Formula	Symmetry	Case	Method	Remark	Surface energy [J m⁻²]
(100) La1 Si1 Zn3 surface	I4mm	6.2 Å slab	hybrid DFT (HSE06)	doubtful: it includes the strain energy of another functional's geometry	1.23
Ti2NiAl	I4/mmm	(100) surface, 4.1 Å film	DFT (r2SCAN)	-	1.87
Pb3CdTe4	R-3m	(11-20) surface, 6.7 Å film	hybrid DFT (HSE06)	-	0.34
(11-20) Cd2 Hg1 S1 Se2 surface	P3m1	8.5 Å slab	DFT (LDA)	-	0.39
(110) Cu1 Mg1 Ni1 Y1 surface	F-43m	4.6 Å slab	hybrid DFT (HSE06)	doubtful: it includes the strain energy of another functional's geometry	0.97
(100) N4 W3 Zr3 surface	C2	15.7 Å slab	hybrid DFT (HSE06)	doubtful: it includes the strain energy of another functional's geometry	2.08
(11-20) Cs1 Rb1 Se4 Y2 surface	P-6m2	6.3 Å slab	mBEEF	doubtful: it includes the strain energy of another functional's geometry	0.54
(010) C1 Ge2 Si5 surface	Cm	9.2 Å slab	DFT (r2SCAN)	-	0.98